According to r2SCAN, a Zn atom (bonded to 4 O; 2.42 Å from the defect) at an O vacancy (charge +2; the missing O was bonded to 2 Ga and 2 Zn; nearest metals Ga at 2.1 Å, Zn at 2.2 Å, Zn at 2.4 Å, Ga at 2.4 Å and Zn at 3.2 Å) in amorphous In-Ga-Zn oxide (In:Ga:Zn = 2:1:3) (remark: such values missed their lab check; a learned potential made the glass) has a zinc-67 quadrupolar coupling C_Q of -21.4 MHz and a ηQ of 0.18.
At the r2SCAN ΔSCF on r2SCAN+rVV10 geometries level, an N atom (in H8NSi3; bonded to 3 Si, and to Zn of the surface) of reacted trisilylamine (split into H8NSi3 (on O and Zn) and H (on Zn)) on hydroxylated wurtzite ZnO(0001), with 5.6 bridging OH per nm² (coverage 0.92 per nm²) (remark: not checked against measurements; the slab has an unscreened polarization field; other products may be lower) shows a ΔBE(N 1s) vs. gas-phase SiH3(NSi2H6) (reference N bonded to 3 Si) of -2.68 eV, an initial-state component of the N 1s binding energy shift with respect to N coordinated by 3 Si atoms in gaseous SiH3(NSi2H6) of -1.03 eV and a final-state relaxation contribution to the N 1s chemical shift from nitrogen bonded to 3 silicon atoms in the free SiH3(NSi2H6) molecule of -1.65 eV.
According to rev-vdW-DF2, the reaction Cu(cyclo[CH2CH2CHCHCH2CHCHCH])* → Cu* + cyclo[CH2CH2CHCHCH2CHCHCH]* on Al/Cu-terminated θ-CuAl2(101) (remark: this method missed its lab check; the saddle has no imaginary mode on a rigid slab; the surface itself rearranges) has a reaction barrier measured from the adsorbed reactant of 0.49 eV.
According to HISS, substitutional Ni on the La site (Ni_{La}) in hexagonal lanthanum sesquioxide (net spin 6 μB at charge +3 and 5 μB at charge +2) (remark: the same atoms are lower as another defect; the spin is unsure; such values missed their lab check) has a full width at half maximum of the emission band at 0 K for electron capture at charge +3 of 0.48 eV.